DFT results

Compound, Space group, Method, Remark, ω_max(Γ) [cm-1]
SnSbSe₃, P2₁/m, r²SCAN+rVV10, without LO-TO splitting, 210
PrNiIn, P6̄2m, DFT (r2SCAN), without LO-TO splitting, 181
Ba₂MgF₆, P3̄m1, DFT (r2SCAN), without LO-TO splitting, 454
AgAsS₂, R3̄, DFT (r2SCAN), without LO-TO splitting, 386
weberite-type La₃TaO₇, -, DFT (r2SCAN), has imaginary modes; without LO-TO splitting, 815
C3H5KN2O5, Pnnm, r²SCAN+rVV10, without LO-TO splitting, 3659
Ca₃MoN₄, Pmn2₁, DFT (r2SCAN), without LO-TO splitting, 852
AgCrO₄, Cmcm, DFT (r2SCAN), has imaginary modes; without LO-TO splitting, 887